- Si(111) with a monolayer of hydrogen (one H bound to each top Si), reaction Si-H* + GaMe3 → Si-GaMe2* + CH4 (ligand exchange on a hydrogen-ended surface), A_cell = 1.15 nm²: transition-state theory on HSE06-D3(BJ)//r2SCAN+rVV10 (remark: not checked against measurements) log10 of the rate of crossing the barrier in s⁻¹ (from the gas at 1 Torr, per free site, 100 °C) -9.7, log10 of the rate of crossing the barrier in s⁻¹ (from the gas at 1 Torr, per free site, 200 °C) -7.6, log10 of the rate of crossing the barrier in s⁻¹ (from the gas at 1 Torr, per free site, 300 °C) -6.2, log10 of the rate of crossing the barrier in s⁻¹ (from the gas at 1 Torr, per free site, 400 °C) -5.2, log10 of the rate constant of crossing the barrier in s⁻¹ (from the adsorbed state, 100 °C) -4.2, log10 of the rate constant of crossing the barrier in s⁻¹ (from the adsorbed state, 200 °C) -0.9
- α-quartz SiO2(0001) with 9.7 F per nm², etch step (*O)2SiF2 + FNO(g) → (*O)SiF3 + *ONO (FNO breaking the Si-O back bond), 1.44 nm² cell: transition-state theory on HSE06-D3(BJ)//r2SCAN+rVV10 with a CCSD(T) cluster correction (remark: r2SCAN+rVV10 missed its lab check on barriers; a lower path may exist) log10 of the rate of crossing the barrier in s⁻¹ (from the gas at 1 Torr, per free site, 25 °C) -12.6, log10 of the rate of crossing the barrier in s⁻¹ (from the gas at 1 Torr, per free site, 250 °C) -7.0, log10 of the rate of crossing the barrier in s⁻¹ (from the gas at 1 Torr, per free site, 600 °C) -3.8, log10 of the rate constant of crossing the barrier in s⁻¹ (from the adsorbed state, 25 °C) -4.0